Cleavage through a sheet of Sc on Co sites in the (0001) plane of Co [P63/mmc] (4.78 Sc per nm² or 1 per 4 primitive cells of the plane, neutral cell, cut between atomic planes 1.98 Å apart) was studied in RPBE on rescaled PBEsol geometries (remark: not checked against measurements), where its change in work of separation per Sc solute atom vs. the undoped crystal, without surface relaxation equals -0.37 eV, its critical cleavage stress σ_c for rigid separation, estimated at the PBEsol peak-stress opening equals 25.8 GPa and its estimated change in peak cohesive stress (σ_max − σ_max,pure)/σ_max,pure at the PBEsol peak-traction opening equals -10.9 %.